1. InP:Hg ([Hg] = 2×10¹⁶ cm⁻³, ε = +0.6%): VASP (PBEsol) binding energy Eb 48.6 meV, r.m.s. radius 2.22 nm
2. CdTe with Li impurities at 10^18.3 cm⁻³, grown at 1000 °C under conditions corresponding to 0.3 on a scale from anion-poor (0) to anion-rich (1): our DFT code (r2SCAN) log₁₀(p/cm⁻³) 18.18, compensating charge density (log10 of the value in cm⁻³) 16.95, log10 of the solubility limit in cm⁻³ 21.39, supersaturation Δμ -0.753 eV
3. H2N–Si–Si–OH dimers: VASP (PBE, initial state) shift of the oxygen 1s core level 0.21 eV, Si 2p XPS shift of the left-hand atom 0.26 eV
4. tetragonal terbium cobalt germanide (TbCoGe3) [I4mm, tetragonal]: r²SCAN average volume per atom 17 Å³/atom
5. monoclinic lead hafnium fluoride (PbHfF8) [C2/m, monoclinic]: r2SCAN+rVV10 net magnetization 0.0 μ_B/atom
6. trigonal lanthanum aluminum germanide (LaAl2Ge2) [P-3m1, trigonal]: PBE theoretical density 4.92 g cm⁻³, energy above the lowest-energy combination of other phases -15 meV per atom, cohesive energy per atom 4.19 eV atom⁻¹, N(EF) 0.38 per eV per atom
7. monoclinic mercury uranium oxide (HgU2O7) [C2/m, monoclinic], gap: HSE06, wavelength: 589, thickness: 500: PBE with spin-orbit coupling, by independent particles and with the shift to HSE06's gap, at long wavelengths index of refraction n(λ → ∞) at the independent-particle level with spin-orbit effects 2.67, static-limit birefringence Δn(0) at the independent-particle level (SOC included) 0.136
8. spinel MgRh2O4 [Fd-3m]: r²SCAN ΔEf -1.5 eV atom⁻¹
9. K2NiAs2 [Cmcm]: HSE06 theoretical band gap 1.4 eV
10. Rh3Be2Ge [P-3m1], interstitial H: r²SCAN binding energy of a single interstitial H atom -0.78 eV, effective volume of one added hydrogen atom 2.8 Å³, net cell magnetic moment change ΔM for one added H atom 0.00 μB
11. monoclinic Ce4B3C4 [P2/m, monoclinic]: r2SCAN+rVV10 highest magnetic moment on any atom 0.44 μB, magnetisation μ0M 0.00 T, absolute spin polarisation at the Fermi level 0.0 %, ferromagnetic stabilization energy relative to the lowest competing magnetic order -13 meV per magnetic atom
12. Ir/Ru/Ir(111) sandwich structure at a lattice strain of +2% and a temperature of 50 °C: VASP (RPBE) d-band centre position Ed -2.04 eV, lowest second-layer exchange energy 0.36 eV, E_ads(CO) -1.47 eV, M–CO stretching frequency of atop CO 481 cm^-1, C–O stretch frequency of on-top CO 2043 cm^-1
13. hexagonal terbium copper tin sulfide (Tb3CuSnS7) [P63, hexagonal], (11-22) slab: r²SCAN (remark: may be polar) surface energy per unit area 0.8 J/m²
14. SiC: 4H-SiC with 3 C, 1 P and 1 H added, and 1 Si removed, in charge state +1, structure 01592a: our DFT code (PBEsol) E − E_start 1.14 eV
15. half-Heusler LuNiSb [F-43m], (100) surface, no spin: r2SCAN+rVV10 work function 3.4 eV
16. ZrGa2 [Cmmm], (110) surface: r²SCAN surface energy per unit area 1.6 J/m²
17. CuGaO2 grown in a hydrogen ambient (10^0 bar, 910 °C, anion share 0.7, Cu share 1) with Mg at a doping level of 10^20.3 cm⁻³ and given a post-growth anneal at 600 °C: our DFT code (r2SCAN) (remark: hydrogen from H2 or its compound with the anion, whichever gives it the lower chemical potential) compensating charge density (log10 of the value in cm⁻³) 14.65, supersaturation Δμ -0.616 eV
18. tetragonal KLu4Au5 intermetallic [P4/mmm, tetragonal], (001) slab: r2SCAN+rVV10 surface energy per unit area 0.5 J/m²
19. tetragonal thallium zinc gallium sulfide (TlZnGaS4) [I-4, tetragonal], (100) slab: band alignment in G0W0 (on r2SCAN's bands) IP (G0W0) 7.61 eV, E_vac − E_CBM (G_0W_0) 5.30 eV
20. tetragonal ordered Cu3Ga0.5Al0.5 [P4/mmm, tetragonal]: r²SCAN theoretical density 8.21 g cm⁻³, energy above the lowest-energy combination of other phases 9 meV per atom, cohesive energy per atom 3.87 eV atom⁻¹, N(EF) 0.30 per eV per atom
21. Pt3Si [I4/mcm]: r²SCAN theoretical density 17.29 g cm⁻³, cohesive energy per atom 5.92 eV atom⁻¹, N(EF) 0.19 per eV per atom; vs experimental value: Pt3Si (phase not stated): density 17.549 g/cm³ (X-ray)
22. cubic gold niobium telluride (Au3NbTe4) [P-43m, cubic]: r2SCAN+rVV10 theoretical density 8.29 g cm⁻³, energy above the lowest-energy combination of other phases -2 meV per atom, cohesive energy per atom 3.77 eV atom⁻¹
23. trigonal rubidium aluminum molybdenum oxide (RbAlMo2O8) [P-3m1, trigonal]: PBE0 PBE0 band gap 6.20 eV
24. Mg4Ga3B6 [Pmmm]: r²SCAN average volume per atom 13 Å³/atom
25. tetragonal GeAs [I4mm, tetragonal]: r²SCAN theoretical density 6.01 g cm⁻³, energy above the lowest-energy combination of other phases 149 meV per atom, cohesive energy per atom 3.29 eV atom⁻¹, N(EF) 0.24 per eV per atom; vs experimental value: density 6.1 g/cm³ (tetragonal high-pressure phase (distorted NaCl), quenched, X-ray density)
26. cubic ruthenium titanium silicide (Ru2TiSi) [Fm-3m, cubic]: r2SCAN+rVV10 ΔEf -1.0 eV atom⁻¹
27. trigonal NaSr8N4I5 [P-3m1, trigonal]: r2SCAN+rVV10 theoretical density 4.83 g cm⁻³, energy above the lowest-energy combination of other phases 13 meV per atom, cohesive energy per atom 3.75 eV atom⁻¹
28. Ba2P2O7 [Pnma]: r²SCAN energy of the self-trapped hole level above the valence band maximum 2.31 eV, stabilisation energy of the self-trapped hole relative to the delocalised hole 0.88 eV
29. orthorhombic thallium aluminum oxide (TlAlO2) [Pna21, orthorhombic]: r²SCAN ΔEf -2.3 eV atom⁻¹
30. BaSi [Pnma], (001) surface: PBE surface energy per unit area 0.6 J/m²
31. monoclinic Pt9Au intermetallic [C2/m, monoclinic], (001) slab: PET-MAD (on structures that it relaxed, not DFT) activation energy for dissociative chemisorption of H2O(g) (ML potential energies and geometries) 0.17 eV, ΔE‡(H2O* dissociation, MLIP//MLIP) 0.75 eV
32. orthorhombic Mg2Ir intermetallic [Pnma, orthorhombic]: r²SCAN theoretical band gap 0.0 eV